r²SCAN+rVV10 predicts that polar orthorhombic Pca2₁ HfO2 with La on an Hf site paired with a vacant O site at the 180° domain wall on (010) (opposite sign of tetragonal distortion in the two domains, no polar-layer offset, local Pbca structure, defect of charge +1 at fractional coordinates (0, 0, 0) and (0.25, -0.25, 0.25) of the paraelectric parent, 3-coordinated oxygen site, wall area 53 Å² per defect, oxygen crosses the cation plane as the wall moves) (remark: not checked against measurements) has a barrier for the same area of wall without the defect of 0.826 eV.
PBEsol on r²SCAN+rVV10 geometries predicts that Y in place of Zr paired with a vacancy of O at the 180° domain wall on (010) in polar orthorhombic (Pca21) ZrO2 (with the tetragonal pattern kept and the polar layers in register, charge +1, defect at (0, 0, 0) and (-0.25, -0.25, -0.25) of the non-polar parent's cell, 3-fold O site, one defect per 54 Å² of wall, wall moving with oxygen staying in its cation tetrahedron) (remark: not checked against measurements) has a barrier for the same area of wall without the defect of 0.098 eV.
HSE06 on r²SCAN+rVV10 geometries predicts that Sr in place of Hf at the 180° domain wall on (010) in polar orthorhombic (Pca21) Hf0.5Zr0.5O2 (with the tetragonal pattern reversed and the polar layers in register, which is locally Pbca, cations ordered in planes that alternate along c, charge -2, defect at (0, 0, 0) of the non-polar parent's cell, one defect per 53 Å² of wall, wall moving with oxygen crossing the cation plane) (remark: not checked against measurements) has a barrier for the same area of wall without the defect of 0.849 eV.
HSE06 on r²SCAN+rVV10 geometries gives a nitrogen vacancy point defect sitting on the 180° wall between polar domains, wall plane (21-30), in AlN with the wurtzite (B4) structure (inversion domain boundary (IDB*) stepping via migration of its kinks, kink spacing 2½ cells, +4% biaxial strain normal to the polar axis, q = +1, 83 Å² of wall per defect) (remark: not checked against measurements) a barrier for the same area of wall without the defect of 0.654 eV.
r²SCAN on r²SCAN+rVV10 geometries predicts that indium on the lithium sublattice at the 180-degree (11-20) domain wall in R3c-phase LiNbO3 (Y wall, defect charge +2 e, site (0.25, 0.25, 0.25) of the paraelectric rhombohedral parent cell, A_wall = 82 Å² per defect) (remark: not checked against measurements) has a barrier for the same area of wall without the defect of 0.214 eV.
PBEsol on r²SCAN+rVV10 geometries gives polar orthorhombic Pca2₁ HfO2 with Al on an Hf site paired with a vacant O site at the 180° domain wall on (010) (opposite sign of tetragonal distortion in the two domains, no polar-layer offset, local Pbca structure, defect of charge +1 at fractional coordinates (0, 0, 0) and (-0.25, -0.25, -0.25) of the paraelectric parent, 3-coordinated oxygen site, wall area 53 Å² per defect, oxygen crosses the cation plane as the wall moves) (remark: not checked against measurements) a barrier for the same area of wall without the defect of 0.806 eV.
LDA on r²SCAN+rVV10 geometries gives a proton bound to O at the head-to-tail 90° domain wall on (011) in polar orthorhombic (Pca21) HfO2 (a twin that exchanges b and c, by the operation (a,c,b), charge +1, defect at (0.25, 0.75, 0.75) of the non-polar parent's cell, 3-fold O site, one defect per 74 Å² of wall, wall moving with oxygen staying in its cation tetrahedron) (remark: not checked against measurements) a barrier for the same area of wall without the defect of 0.088 eV.
PBEsol on r²SCAN+rVV10 geometries predicts that V_O at the 180° domain wall parallel to (100) in the polar orthorhombic Pca2₁ phase of HfO2 (with the tetragonal pattern reversed and the polar layers in register, charge 0, defect at (0.25, 0.75, 0.25) of the non-polar parent's cell, 3-fold O site, one defect per 51 Å² of wall, wall moving with oxygen crossing the cation plane) (remark: not checked against measurements) has a barrier for the same area of wall without the defect of 0.103 eV.
LDA on r²SCAN+rVV10 geometries predicts that substitutional Gd_Hf defect at the (100) 180° domain wall of Pca2_1 HfO2 (wall without tetragonal-mode reversal or polar-layer shift, moving with O kept inside its cation tetrahedron, one q = -1 defect per 51 Å² of wall, located at (0, 0, 0) in the non-polar parent cell) (remark: not checked against measurements; depends on the cell's width) has a barrier for the same area of wall without the defect of 0.316 eV.
r²SCAN on r²SCAN+rVV10 geometries predicts that Al in place of Hf paired with a vacancy of O at the 180° domain wall on (100) in polar orthorhombic (Pca21) Hf0.5Zr0.5O2 (with the tetragonal pattern reversed and the polar layers in register, cations ordered in planes that alternate along c, charge +1, defect at (0, 0, 0) and (-0.25, -0.25, 0.25) of the non-polar parent's cell, 3-fold O site, one defect per 51 Å² of wall, wall moving with oxygen crossing the cation plane) (remark: not checked against measurements) has a barrier for the same area of wall without the defect of 0.105 eV.
r²SCAN on r²SCAN+rVV10 geometries gives substitutional N_O defect at the (010) 180° domain wall of Pca2_1 HfO2 (with the tetragonal pattern reversed and the polar layers in register, which is locally Pbca, charge -1, defect at (0.25, 0.75, 0.25) of the non-polar parent's cell, 3-fold O site, one defect per 53 Å² of wall, wall moving with oxygen staying in its cation tetrahedron) (remark: not checked against measurements) a barrier for the same area of wall without the defect of 2.063 eV.
LDA on r²SCAN+rVV10 geometries predicts that substitutional Ti on the Al site at the 180° domain wall lying in the (21-30) plane of wurtzite AlN (IDB* wall with one kink per 2.5 unit cells, moving by kink propagation, q = +1, wall area per defect 82 Å²) (remark: not checked against measurements) has a barrier for the same area of wall without the defect of 0.976 eV.
r²SCAN on r²SCAN+rVV10 geometries gives Sc in place of Al paired with a vacancy of N at the 180° domain wall on (21-30) in wurtzite AlN (an IDB* with a kink every 2½ cells, whose step moves those kinks, charge +1, defect at (0.333, 0.667, 0) and (-0.333, 0.333, 0) of the non-polar parent's cell, one defect per 82 Å² of wall) (remark: not checked against measurements) a barrier for the same area of wall without the defect of 1.027 eV.
r²SCAN on r²SCAN+rVV10 geometries predicts that substitutional Be on the Al site at the 180° domain wall lying in the (10-10) plane of wurtzite AlN (inversion boundary IDB* with zigzag structure, defect with q = -1, periodic wall area 93 Å² per defect, wall moved without bending) (remark: not checked against measurements) has a barrier for the same area of wall without the defect of 3.110 eV.
PBEsol on r²SCAN+rVV10 geometries predicts that Ta in place of Hf at the 180° domain wall on (010) in polar orthorhombic (Pca21) Hf0.5Zr0.5O2 (with the tetragonal pattern reversed and the polar layers in register, which is locally Pbca, cations ordered in planes that alternate along c, charge +1, defect at (0, 0, 0) of the non-polar parent's cell, one defect per 53 Å² of wall, wall moving with oxygen crossing the cation plane) (remark: not checked against measurements) has a barrier for the same area of wall without the defect of 0.729 eV.
PBEsol on r²SCAN+rVV10 geometries predicts that Fe in place of Ti paired with a vacancy of O at the head-to-tail 90° domain wall on (101) in tetragonal PbTiO3 (charge +1, defect at (0.5, 0.5, 0.5) and (0.5, 0.5, 1) of the non-polar parent's cell, one defect per 89 Å² of wall) (remark: not checked against measurements; a lower bound) has a barrier for the same area of wall without the defect of 0.047 eV.
PBEsol on r²SCAN+rVV10 geometries gives substitutional Mg on the Al site at the 180° domain wall lying in the (21-30) plane of wurtzite AlN (inversion domain boundary (IDB*) stepping via migration of its kinks, kink spacing 2½ cells, -2% biaxial strain normal to the polar axis, q = -1, 81 Å² of wall per defect) (remark: not checked against measurements) a barrier for the same area of wall without the defect of 1.161 eV.
r²SCAN on r²SCAN+rVV10 geometries gives polar orthorhombic Pca2₁ HfO2 with Y on an Hf site paired with a vacant O site at the 180° domain wall on (010) (same tetragonal distortion in both domains, no polar-layer offset, q = +1, complex at nonpolar parent coordinates (0, 0, 0) and (-0.25, -0.25, 0.25), 3-coordinate O site, 53 Å² of DW per complex, DW motion without O leaving its cation tetrahedron) (remark: not checked against measurements) a barrier for the same area of wall without the defect of 0.282 eV.
PBEsol on r²SCAN+rVV10 geometries gives substitutional Hf on the Ga site at the 180° domain wall lying in the (10-10) plane of wurtzite GaN (inversion boundary IDB* with zigzag structure, defect with q = +1, periodic wall area 99 Å² per defect, wall moved without bending) (remark: not checked against measurements) a barrier for the same area of wall without the defect of 3.305 eV.
r²SCAN+rVV10 gives a vacancy of Li at the 180° domain wall on (11-20) in R3c LiNbO3 (Y wall, defect charge -1 e, site (0.25, 0.25, 0.25) of the paraelectric rhombohedral parent cell, A_wall = 82 Å² per defect) (remark: not checked against measurements) a barrier for the same area of wall without the defect of 0.212 eV.
HSE06 on r²SCAN+rVV10 geometries predicts that N in place of O at the 180° domain wall on (100) in polar orthorhombic (Pca21) ZrO2 (with the tetragonal pattern reversed and the polar layers in register, charge -1, defect at (0.25, 0.75, 0.25) of the non-polar parent's cell, 3-fold O site, one defect per 51 Å² of wall, wall moving with oxygen crossing the cation plane) (remark: not checked against measurements) has a barrier for the same area of wall without the defect of 0.079 eV.
LDA on r²SCAN+rVV10 geometries predicts that substitutional Y_Hf defect at the (010) 180° domain wall of Pca2_1 Hf0.5Zr0.5O2 (with the tetragonal pattern kept and the polar layers in register, cations ordered in planes that alternate along c, at +1% biaxial strain across the polar axis, charge -1, defect at (0, 0, 0) of the non-polar parent's cell, one defect per 53 Å² of wall, wall moving with oxygen staying in its cation tetrahedron) (remark: not checked against measurements) has a barrier for the same area of wall without the defect of 0.138 eV.
r²SCAN on r²SCAN+rVV10 geometries gives nitrogen on the oxygen sublattice at the 180-degree (11-20) domain wall in R3c-phase LiNbO3 (Y wall, defect charge -1 e, site (0.625, 0.875, 0.25) of the paraelectric rhombohedral parent cell, A_wall = 82 Å² per defect) (remark: not checked against measurements) a barrier for the same area of wall without the defect of 0.214 eV.
PBEsol on r²SCAN+rVV10 geometries predicts that a proton bound to O at the 180° domain wall on (11-20) in R3c LiTaO3 (Y wall, defect charge +1 e, site (0.25, 0.625, 0.875) of the paraelectric rhombohedral parent cell, A_wall = 81 Å² per defect) (remark: not checked against measurements) has a barrier for the same area of wall without the defect of 0.105 eV.